Computed values

Task: estimate the DD-PBE0 on HSE06 geometries result for a substitutional Co impurity at the Ti site in rutile (titanium dioxide) (charge +1, spin 1, about C1 symmetry, nucleus: Co with 6 O at 1.81 to 1.92 Å, part of the defect, 1.81 Å from the atom with the most spin) (remark: not checked against measurements; this charge is never the stable one).
Answer: quadrupole coupling eQVzz/h of ⁵⁹Co -74.2 MHz

Task: estimate the hybrid DFT (HSE06) result for Co on C's site in C (Fd-3m) (charge -2, spin 3/2, about Td symmetry, nucleus: Co with 4 C at 1.78 Å, part of the defect and with the most spin) (remark: not checked against measurements).
Answer: quadrupole coupling eQVzz/h of ⁵⁹Co 0.00 MHz